First-principles data

* Zn3MnO4 (Pmmm): GGA-PBEsol net magnetic moment μ 0.0 Bohr magnetons per atom
* ZnRhH6 (R-3): r²SCAN density of electronic states g(E) within roughly 0.2 eV on either side of the Fermi level 0.107 states/eV per atom
* Pb2CoTeO6 (R-3), +3.6% uniaxial strain along [0001], other dimensions held: HSE net magnetic moment μ 0.3 Bohr magnetons per atom
* Co3Ni2 (P4/mmm), +0.75% equibiaxial strain in (110): r²SCAN density of electronic states g(E) within roughly 0.2 eV on either side of the Fermi level 0.758 states/eV per atom, spin polarization P close to the Fermi level -63.19 %, largest on-site spin moment 1.925 μ_B